First-principles data

Crystal, Space group, Case, Method, Remark, Result
zinc-blende phase of AlN in which beryllium substitution for 12.5% of the cations is compensated by vacancies on 4.17% of the nitrogen sublattice, -, "stress-free, one quasi-random Al42Be6N46 cell", r2SCAN+rVV10, not checked against measurements, lattice constant a 4.341 Å
WCl5 adsorbed on the α-cristobalite SiO2 (101) surface (4.9 single silanols nm⁻²), -, "coverage 0.61 per nm², intact", RPBE-D3//r2SCAN+rVV10, the same calculation in r2SCAN+rVV10 missed its lab check, adsorption energy (negative if bound) -0.82 eV
a-In–Ga–Zn–O with cation ratio In:Ga:Zn = 4:2:3, -, "O atom (bonded to 4 In; 3.42 Å from the defect) at interstitial H (charge -1; as a hydroxyl; nearest metals In at 2.6 Å, In at 2.7 Å, In at 3.0 Å, Zn at 3.0 Å and In at 3.2 Å)", HSE06 on r2SCAN geometries, "such values missed their lab check; a learned potential made the glass; metals trap two of the electrons, and in HSE06 such forms are almost never as stable as charge +1", quadrupole coupling C_Q of ¹⁷O 2.44 MHz
SiBr3Cl/NbSi2(10-12) (Si-terminated), -, -, optB88-vdW//rev-vdW-DF2, the same calculation in rev-vdW-DF2 missed its lab check on binding energies, harmonic free energy of adsorption at 10 Pa (200 °C) 0.69 eV; harmonic free energy of adsorption at 10 Pa (300 °C) 0.95 eV; harmonic free energy of adsorption at 10 Pa (400 °C) 1.20 eV
"near-interface Si dangling bond backed by three O, SiO2 on Si0.5Ge0.5(001) strained to Si", -, "3.6 Å into the amorphous SiO2 from interface 2, total charge 0, reaction: Si• + H2O → Si-OH + H", HSE06, "one path at one site in one model; an end point may not be fully relaxed; more than one step, with one saddle converged; the path dips below its start; not checked against measurements", forward barrier 0.53 eV
a-In–Ga–Zn–O with cation ratio In:Ga:Zn = 1:4:1, -, "Ga atom (bonded to 4 O; 3.89 Å from the defect) at an O vacancy holding one H (charge +1; as H on metal; the missing O was bonded to 3 Ga; nearest metals Ga at 1.8 Å, Ga at 2.0 Å, Ga at 2.2 Å, Ga at 3.1 Å and Zn at 3.1 Å)", r²SCAN, "not checked against measurements; a learned potential made the glass; without the cell's charged background, about 0.2 eV higher per unit of positive charge; with the core hole its sign may differ", initial-state Ga 1s binding-energy shift (relative to its element's mean in the defect-free film) 0.40 eV; initial-state Ga 1s binding-energy shift (relative to the same atom without the defect) 0.39 eV
C₃≡Si• centre near the nitrided SiO2/4H-SiC interfaces on the polar faces, -, "0.7 Å into the 4H-SiC from interface 1, the Si face, (0001), of 4H-SiC against nitrided SiO2, total charge 0, reaction: Si• + H2 → Si-H + H", HISS, one path at one site in one model; the end is hardly a minimum; the same calculation in HSE06 missed its lab check, reverse barrier 0.05 eV; reaction energy (final less initial state) 0.54 eV
aqueous [Sb(HO2)2(OH)4]⁻, -, "octahedral, singlet, ligand bound by 2 O, protonated at O ×2; ligand, in any protonation state: peroxide", B3LYP-D4/C-PCM with 12 explicit outer waters, -, mean bond length from Sb to the ligand's O 2.083 Å; mean bond length from Sb to hydroxide 2.007 Å; number of hydrogen bonds donated to the outer waters 3; number of hydrogen bonds accepted from the outer waters 8
an extra Cd atom in organosilicate glass (SiCOH) with CH2 as a quarter of its bridges, -, "charge +2, Fermi level at mid-gap, mean over cells' lowest sites", r2SCAN+rVV10 on r2SCAN geometries, not checked against measurements; the glass is a bond-switching model, solution energy (against bulk Cd) 3.91 eV; solution energy (against a free Cd atom) 2.58 eV
AlHBr2 adsorbate on Al-terminated γ-TiAl (110), -, -, detailed balance with unit sticking on optB88-vdW//rev-vdW-DF2, the same calculation in rev-vdW-DF2 missed its lab check on binding energies, log10 of the desorption rate constant in s⁻¹ (200 °C) -4.0; log10 of the desorption rate constant in s⁻¹ (300 °C) -0.4; log10 of the desorption rate constant in s⁻¹ (400 °C) 2.2
zinc-blende indium(III) phosphide, "F-43m, No. 216", Ir_In defect, HSE06, a charge may not be stable, highest stable charge 2 e
mono-Cl-terminated Si(100)-(2×1) (one Cl bonded to each dimer atom), -, "etch step (*Si)SiCl3 → *SiCl + SiCl2(g) (SiCl2 leaving; once the site has reacted with 2 HCl), 1.18 nm² cell", HSE06-D3(BJ)//r2SCAN+rVV10, r2SCAN+rVV10 missed its lab check on desorption; includes the strain of a crowded layer, reaction energy (to the separated products) 1.51 eV; desorption energy of the gaseous product 0.54 eV
metallic rhodium, "Fm-3m, No. 225", "migration of the helium interstitial, path: the lowest for long-range travel", PBEsol, this method missed its lab check, migration volume (positive if pressure raises the barrier) 0.9 Å³; slope of the migration barrier with tensile biaxial strain in the (111) plane (minimum over orientations) -74 meV/%; slope of the migration barrier with tensile biaxial strain in the (111) plane (maximum over orientations) 24 meV/%; slope of the migration barrier with tensile strain under uniaxial stress along [100] (minimum over orientations) -11 meV/%; slope of the migration barrier with tensile strain under uniaxial stress along [100] (maximum over orientations) 2 meV/%
Cu vacancy on Al-terminated D513 Cu2Al3(0001), -, ideal cut, RPBE, "not checked against measurements; its lowest form is Al vacancy plus Al on Cu's site; another, rearranged cut of this plane is lower; this ideal face wouldn't be stable in equilibrium", "effective formation energy (against the bulk, stoichiometric crystal at 300 °C) 0.85 eV"
gas-phase reaction SnH3(OH) → SnH2 + H2O, -, -, transition-state theory on CCSD(T)//PBE0-D3(BJ), not checked against measurements, log10 of the high-pressure rate constant in s⁻¹ (200 °C) -9.3; log10 of the high-pressure rate constant in s⁻¹ (300 °C) -5.3; log10 of the high-pressure rate constant in s⁻¹ (400 °C) -2.6
amorphous Al2O3 with a surface fluorine density of 7.2 nm⁻², -, "Si atom (bonded to 2 H and 2 Cl) of intact adsorbed SiH2Cl2, coverage 0.90 per nm²", HSE06 ΔSCF on r2SCAN+rVV10 geometries, "its lab check passed, but had no case like this; one small patch, and a learned potential made the glass; the surface is metastable, as it has a lower form", "core-level Si 2p3/2 binding energy (from the vacuum level of the adsorbate-free surface, calibrated to one measured line) 108.98 eV"
HfMoGe, "Pnma, No. 62", "r2SCAN structure, axes b < a < c", r²SCAN, -, ballistic conductance per area (across the (001) plane) 0.351 ×10¹⁵ S/m²; ballistic conductance per area (across the (100) plane) 0.340 ×10¹⁵ S/m²; ballistic conductance per area (across the (010) plane) 0.287 ×10¹⁵ S/m²; ballistic conductance per area (across the (110) plane) 0.305 ×10¹⁵ S/m²; ballistic conductance per area (across the (101) plane) 0.338 ×10¹⁵ S/m²; ballistic conductance per area (across the (011) plane) 0.293 ×10¹⁵ S/m²
a-InZnO (In:Zn = 1:3), -, "O atom (bonded to 4 Zn; 3.14 Å from the defect) at interstitial H (charge -1; as H on metal; nearest metals Zn at 1.6 Å, Zn at 1.8 Å, In at 2.2 Å, Zn at 2.6 Å and Zn at 3.4 Å)", HSE06 on r2SCAN geometries, such values missed their lab check; a learned potential made the glass; usually not the lowest form at this charge; includes a lasting rearrangement of the glass, quadrupole coupling C_Q of ¹⁷O -2.33 MHz
amorphous HfO2 with 6.7 OH per nm², -, "reaction O-H* + Hf(OtBu)4 → O-Hf(OtBu)3* + tBuOH (Hf(OtBu)4 = tetrakis(tert-butoxo)hafnium) at a full inhibitor layer of acetylacetone (enol) (bound by Hacac + OH* → C5H7O2* + H2O; 3.3 per nm²), 1.19 nm² cell, gas at 10 Pa", transition-state theory on HSE06-D3(BJ)//r2SCAN+rVV10, "not checked against measurements; crowded by its periodic images; from a constrained structure, not a true saddle; one patch of a glass that a learned potential made; with estimated vibrations", log10 of the rate constant of the reaction from the adsorbed state in s⁻¹ (250 °C) -31.8
"SrTiO3 (perovskite, 8 f.u.) with Ti-for-Sr substitution (×1) and Sr vacancy (×1)", -, "lowest arrangement found, stress-free", HSE06 on r2SCAN+rVV10 geometries, not checked against measurements, energy relative to 0.75 perovskite SrTiO3 + 0.375 rutile TiO2 284.4 meV per formula unit
TiO2 in the rutile structure with Al on 2 of the Ti sites and 1 O site left vacant in 8 formula units, -, "lowest arrangement found, (101) film clamped to the lattice of SnO2, space group P1, the ideal rutile cell's axes, single domain at 0 K and fixed strain", LDA, "the same calculation in r2SCAN+rVV10 missed its lab check; the cell is polar, so this may be a frozen ferroelectric's response; undoped rutile TiO2 comes out much too soft", lowest principal static permittivity 18.4; middle principal static permittivity 41.6; highest principal static permittivity 133
decomposition of surface-bound CH3CH2CHCH2 to surface-bound CH3CHCHCH2 and hydrogen adatom on Ru(10-15), -, -, RPBE//rev-vdW-DF2, not checked against measurements, reaction energy (each species adsorbed separately) -0.52 eV
first transition state in the aqueous cleavage of the Si-O bond of SiF3-OGe(OH)3 (a cluster model of SiGe's oxide) by HF with H3O⁺, -, "3 further explicit waters, etchant at 1 mol/L, its parts already together, associative path; at this point: Si-F forms and H transfer", ωB97M-V/SMD//B3LYP-D4, -, Si-O Wiberg bond order (bond to the leaving group) 0.77; intrinsic atomic orbital charge on the central Si 2.09 e; intrinsic atomic orbital charge on the leaving O -0.97 e; Si-F Wiberg bond order (forming bond) 0.16
free-standing rutile (P42/mnm) TiO2(101) slab with 6 cation layers, -, "at -2% biaxial strain, bare", r2SCAN on r2SCAN+rVV10 geometries, not checked against measurements; these methods wrongly put other TiO2 phases below rutile, energy relative to the bulk rutile (P42/mnm) phase without strain 354.9 meV per cation; energy of the equally strained crystal that it was cut from relative to the bulk rutile (P42/mnm) phase without strain 39.3 meV per cation
Nb3Ru5B2, "P4/mbm, No. 127", r2SCAN structure, r2SCAN + spin-orbit coupling, -, mean Fermi velocity 4.75 ×10⁵ m/s
(21-30)-oriented 180° domain wall in ZnO with the wurtzite structure, -, "an IDB* with a kink every 2½ cells, whose step moves those kinks", PBEsol, not checked against measurements, wall energy 182.4 mJ/m²; barrier for the whole wall to move one step 86.8 mJ/m²; change in polarization across the wall 170.6 μC/cm²
a-In–Ga–Zn–O with cation ratio In:Ga:Zn = 3:1:2, -, "O atom (bonded to 3 In and 1 Zn; to 3 In without the defect; 2.92 Å from the defect) at interstitial H (charge -1; as a hydroxyl; nearest metals Ga at 2.4 Å, In at 2.6 Å, Zn at 2.7 Å, In at 2.7 Å and In at 2.9 Å)", LAK on r2SCAN geometries, "such values missed their lab check; a learned potential made the glass; metals trap two of the electrons, and in HSE06 such forms are almost never as stable as charge +1; includes a lasting rearrangement of the glass", quadrupole coupling C_Q of ¹⁷O 2.45 MHz
decomposition of surface-bound CH3N(CH3)CH2C(CH3)(O)O to surface-bound CH3N(CH2)CH2C(CH3)(O)O and hydrogen adatom on Cu(111), -, -, harmonic transition-state theory on optB88-vdW//rev-vdW-DF2, the same calculation in rev-vdW-DF2 missed its lab check on barriers, "log10 of the forward rate constant in s⁻¹ (200 °C) 5.1; log10 of the forward rate constant in s⁻¹ (300 °C) 6.6; log10 of the forward rate constant in s⁻¹ (400 °C) 7.7; log10 of the backward rate constant in s⁻¹ (300 °C, per site at unit coverages) 11.0"
Cu substituting for Ni at the (011) twin boundary in MnP-type NiSi, -, one solute atom per 0.66 nm², r²SCAN, not checked against measurements, segregation energy from a substitutional site in bulk NiSi (negative if bound) (most stable site) -0.30 eV
amorphous InGaZnO4 of low density (5.24 g/cm³), -, "O atom (bonded to 2 Ga and 1 Zn at 1.80 to 1.95 Å), defect-free, quenched sample 2", HSE06 on r2SCAN geometries, such values missed their lab check; a learned potential made the glass, quadrupole coupling C_Q of ¹⁷O 5.19 MHz
gaseous HfPh(OMe)3⁻, -, "doublet, anion of: trimethoxo(phenyl)hafnium", ωB97X-D3(BJ), the ion is at best metastable, Hf-C distance (center to ligand) 2.315 Å; shortest Hf-O distance (center to ligand) 1.983 Å; longest Hf-O distance (center to ligand) 1.992 Å; smallest C-Hf-O angle 90 degrees; largest C-Hf-O angle 120 degrees; smallest O-Hf-O angle 96 degrees
wurtzite GaN doped with 4.17% Sb on the cation sites, -, "stress-free, one quasi-random Ga46Sb2N48 cell, single domain", PBEsol, not checked against measurements; functionals disagree widely, piezoelectric constant e33 0.10 C/m²